DFT results

AlGdNi (P-62m), (10-10) surface plane, film 5.9 angstroms in thickness by HISS (remark: doubtful: it includes the strain energy of another functional's geometry) → surface energy per unit area 1.46 J/m2
Hf4ZrSTe9 (Cm), sheet, 1 layer by rVV10 → density of states within about 0.2 eV of the Fermi energy 0.221 states/eV per atom
O2PdRb2 (Cmc21) by GGA-PBEsol → softest optical mode frequency at q = 0 (negative if unstable) 18.70 cm^-1
Ca2O4Sn (Pbam), Y_Sn center, 1-in-4 replacement by r2SCAN+D3(BJ) (remark: doubtful: it includes the strain energy of another functional's geometry) → substitution energy E_sub -2.14 eV
Ag4CuIn (P4/mmm) by MACE-MPA-0 (machine-learned potential) (remark: without LO-TO splitting) → ω_max(Γ) 162 cm^-1
CdCN2 (R-3m), Be substituting for Cd, 1 in 13 by GGA-PBEsol → substitution energy E_sub -1.16 eV
GaAlS3, neutral S vacancy (next to 3 Al and 1 Ga) in a sheet, 20-atom cell by BLYP → calculated largest gap near E_F 2.345 eV, calculated E_LUMO − E_HOMO 2.345 eV
CoAs2O6 (P-31m), (10-11) surface, 6.1 Å film by GGA-PBEsol (remark: not the ground state) → electron affinity χ 5.69 eV
AlInS2 (Ima2), Ge_Al center, 1-in-8 replacement by HSEsol (remark: doubtful) → calculated largest gap near E_F 0.520 eV
NY5 (R-3m) by r2SCAN+SOC (remark: doubtful: it includes the strain energy of another functional's geometry) → formation energy from the elements -0.59 eV per atom
BZr2 (R3m), (11-20) surface plane, film 4.8 angstroms in thickness by HSE (remark: doubtful: it includes the strain energy of another functional's geometry) → surface energy per unit area 2.17 J/m2
C6Nb2Ta3V (P3m1) by r2SCAN+SOC → density of states within about 0.4 eV of the Fermi energy 0.356 states/eV per atom